First-principles data

filled skutterudite NaFe4Sb12 was studied in DFT (PBE), where its total magnetic moment per atom equals 0.18 μB/atom.
Within r2SCAN meta-GGA, TlTbTe4 (P4/nbm) is found to have a density ρ of 7.14 g/cm³ and a ΔE vs. competing phases of 10 meV/atom.
Within r2SCAN meta-GGA, BaBeP2O7 (C2) is found to have an atomic volume of 12.7 Å³/atom.
Sr4FeO5 (Pmmm) was studied in r²SCAN+U, where its atomic volume equals 16.0 Å³/atom.